Formula; Symmetry; Method; Result
ZnGa4Sb4Te; R3m; DFT (r2SCAN); average volume per atom 29 Å³/atom
orthorhombic Al5Si; Cmmm, no. 65; DFT (r2SCAN); formation enthalpy 0.1 eV per atom